Simulation summary

monoclinic zirconia (P21/c), substitutional Cl impurity at the O site complexed with a substitutional Sc impurity at the Zr site, charge +1, spin 1/2, on the O site with 3 Zr at a mean 2.09 Å, about C1 symmetry, nucleus: Zr with 6 O at 2.03 to 2.28 Å and 1 Cl at 2.54 Å, 4.92 Å from the atom with the most spin by DD-PBE0 on HSE06 geometries (remark: this charge is never the stable one; the isotropic part lacks core polarization) => ⁹¹Zr dipolar hyperfine term T (A∥ = a_iso + 2T) -3.34 MHz
α-alumina, substitutional Ca impurity at the Al site complexed with a substitutional Zr impurity at the Al site, charge +1, spin 1/2, about C1 symmetry, nucleus: Zr with 6 O at 2.01 to 2.09 Å, part of the defect, 5.37 Å from the atom with the most spin by DFT-HSE06 (remark: the isotropic part lacks core polarization) => ⁹¹Zr dipolar hyperfine term T (A∥ = a_iso + 2T) -0.06 MHz
HfZrO4 (Pc), La on Hf's site next to Ta on Hf's site, polar orthorhombic phase, Hf and Zr in alternate (001) planes, charge +1, spin 1/2, about C1 symmetry, nucleus: Zr with 7 O at 2.03 to 2.29 Å, 4.03 Å from the atom with the most spin by PBEsol on HSE06 geometries (remark: a lower, rearranged state exists; the isotropic part lacks core polarization) => ⁹¹Zr dipolar hyperfine term T (A∥ = a_iso + 2T) -5.70 MHz
A-lanthanum oxide, substitutional N impurity at the O site complexed with a substitutional Zr impurity at the La site, charge +1, spin 1/2, on the O site with 6 La at a mean 2.73 Å, about C1 symmetry, nucleus: Zr with 5 O at 2.05 to 2.22 Å and 1 N at 2.34 Å, part of the defect, 2.34 Å from the atom with the most spin by DD-PBE0 on HSE06 geometries (remark: this charge is never the stable one; the isotropic part lacks core polarization) => ⁹¹Zr dipolar hyperfine term T (A∥ = a_iso + 2T) -0.55 MHz
quartz (silica) (P3221), substitutional Zr impurity at the Si site complexed with a substitutional Zr impurity at the Si site, charge -1, spin 1/2, about C1 symmetry, nucleus: Zr with 4 O at 1.97 to 1.99 Å, part of the defect and with the most spin by r²SCAN on HSE06 geometries (remark: hardly checked against measurements for such a metal; a lower, rearranged state exists; the orbital term is left out, and may be large; the isotropic part lacks core polarization; in a test radical the isotropic part was over 25% off the all-electron value) => ⁹¹Zr dipolar hyperfine term T (A∥ = a_iso + 2T) -11.4 MHz
baddeleyite-type hafnium oxide, substitutional Sc impurity at the Hf site complexed with a substitutional Zr impurity at the Hf site, charge +1, spin 1, about C1 symmetry, nucleus: Zr with 7 O at 2.04 to 2.28 Å, part of the defect, 4.53 Å from the atom with the most spin by PBEsol on HSE06 geometries (remark: the isotropic part lacks core polarization) => ⁹¹Zr dipolar hyperfine term T (A∥ = a_iso + 2T) -0.18 MHz